First-principles data

MS-B86bl run on VRu2Zn [P4/mmm], -1.5% uniaxial strain along [110] finished: mean atomic volume = 13.3 Å³ per atom